crystal, symmetry, system, theory, remark, dissolution energy neglecting zero-point vibrations [eV], energy of dissolution (r2SCAN ZPVE included) [eV]
NiAl, "Pm-3m, No. 221", "O trapped at a vacancy of Ni, O coordinated by 4 Al and 1 Ni, vacancy formation energy included, O referenced to O2 gas and removed Ni to elemental Ni", r²SCAN+rVV10 on rescaled r²SCAN geometries, not checked against measurements, -1.05, -1.03